First-principles data

- Fe2Co3Ga (P-3m1): HSE06 (remark: doubtful: it includes the strain energy of another functional's geometry) formation energy -0.37 eV atom⁻¹
- La2Al2Ge (Cmcm), neutral Al vacancy (next to 1 Al and 2 Ge), 30-atom cell: r2SCAN average nearest-neighbor outward relaxation at the defect site 0.059 angstrom, maximum host-atom displacement 0.178 angstrom
- Hf3C2Sb (P63/mmc), neutral native Hf interstitial (Hf_i), relative to the pure elements, supercell of 36 atoms: PBEsol (remark: doubtful: the cell, or its vacuum, may be too small for this result) defect formation enthalpy ΔH_f 4.85 eV
- InGa3Se3S, neutral S-site vacancy (V_S) in a sheet, 48-site supercell: HISS (remark: doubtful) conduction band minimum below the vacuum level 4.44 eV
- MgCu2GeTe4 (I-42m), Ag-on-Cu substitution (Ag_Cu), sublattice concentration 1/10: r2SCAN+SOC (remark: doubtful: it includes the strain energy of another functional's geometry) substitution energy E_sub 0.08 eV
- Nb2MoSi2 (P4/mbm): PBEsol electronic density of states near the Fermi level (within about 0.4 eV) 0.629 states/eV per atom
- Y2Pt6P (0001) (R-3m), 5.7 Å thick film: PBEsol E_surf 1.20 J m⁻²
- Rh4Co (001) (C2/m), 11.2 Å thick film: r2SCAN electronic density of states near the Fermi level (within about 0.2 eV) 1.393 states/eV per atom, spin polarisation in the vicinity of the Fermi level 3.06 %, largest single-site spin moment (m_max) 2.127 Bohr magnetons
- Ba4Zn (I4/m): HSE06 electronic density of states near the Fermi level (within about 0.4 eV) 1.058 states/eV per atom
- Ba2OsH6 (Fm-3m): MACE-MPA-0 (machine-learned potential) atomic volume 14.8 Å^3/atom
- YPtAuIn (F-43m), neutral Pt-on-Y antisite defect (Pt_Y), 32-site supercell: r2SCAN electronic density of states near the Fermi level (within about 0.4 eV) 0.419 states/eV per atom
- D022 TiAl3, Li-on-Al substitution (Li_Al) (site 1 of 2), sublattice concentration 1/27: r2SCAN electronic density of states near the Fermi level (within about 0.4 eV) 0.489 states/eV per atom
- GaAl5P4As2 (Cm), neutral Ga-on-As antisite defect (Ga_As) (next to 2 Al and 2 Ga), 36-site supercell: LDA calculated max. energy gap near E_F 0.710 eV, calculated electronic gap between occupied and empty levels 0.000 eV
- MgIn2Se4 (I-42m), (101) surface, 10.3 Å film: HSE12 calculated E_g (direct) 2.384 eV
- FeRu3P4 (C2): PBEsol electronic density of states near the Fermi level (within about 0.4 eV) 0.530 states/eV per atom, G_VRH 49.19 GPa, modulus of elasticity (Hill average) 137.4 GPa, highest Gamma-point phonon wavenumber of the calculated cell 417.8 cm-1, ν (Hill average) 0.396, longitudinal sound velocity v_l (polycrystalline) 6.069 km/s
- Ti2MoWCo6Pt6 (I-42m): PBEsol atomic volume 13.3 Å^3/atom
- Sc2CuAgO4 (C2/m): r2SCAN electron band mass 0.68 m₀
- Co2Ni3Al5 (P4/mmm): r2SCAN electronic density of states near the Fermi level (within about 0.4 eV) 0.496 states/eV per atom
- SrMoO4 (001) (P21/c), 3.5 Å thick film: r2SCAN+rVV10 E_surf 0.51 J m⁻²
- HfB2, slab model of the (10-11) surface, approx. thickness 15 Å, Ti instead of the outermost Hf: N12 work function Φ 4.39 eV
- cubic Hf3N4 (I-43d), Ir substituting for Hf, 1 in 12: rev-vdW-DF2 calculated max. energy gap near E_F 0.501 eV, calculated electronic gap between occupied and empty levels 0.017 eV; vs observed: undoped Hf3N4 (cubic Th3P4 type, I-43d): band gap = 1.8 eV (nearly direct; spectroscopy combined with theory, soft X-ray spectroscopy)
- Co (Fm-3m), (111) surface, 4.0 Å film: PBEsol+SOC (remark: doubtful) magnetization M 1.69 μ_B/atom
- Bi2PoSe2 (R3m): r2SCAN+rVV10 calculated E_g 0.50 eV
- RuIrO4 (I41md): r2SCAN+D3(BJ) formation energy -1.08 eV atom⁻¹
- TaNi2S3 (P21/m): HSE06+D3(BJ) electronic density of states near the Fermi level (within about 0.4 eV) 0.318 states/eV per atom
- LiW31 (Fm-3m): HSE06 electronic density of states near the Fermi level (within about 0.4 eV) 0.321 states/eV per atom
- LaNiSiN (100) (P4/nmm), 9.5 Å thick film: BEEF-vdW (remark: doubtful: it includes the strain energy of another functional's geometry) E_surf 1.53 J m⁻²
- CaPtP (P213): r2SCAN+SOC atomic volume 20.1 Å^3/atom
- MgPt9Al2 (P4/mmm), neutral Pt vacancy (site 1 of 4), 48-atom cell, from the pure elements: PBEsol defect formation enthalpy ΔH_f 2.06 eV
- BaFe2Si2 (101) (I4/mmm), 15.2 Å thick film: r2SCAN magnetization M 0.83 μ_B/atom
- TaFe4Al3 (P4/mmm), (110) surface, 10.3 Å film: r2SCAN (remark: doubtful) E_surf 1.83 J m⁻²
- zinc-blende MgSe (F-43m), W substituting for Mg, 1 in 27: r2SCAN+D3(BJ) total spin magnetic moment of the cell 4 Bohr magnetons, largest single-site spin moment (m_max) 2.507 Bohr magnetons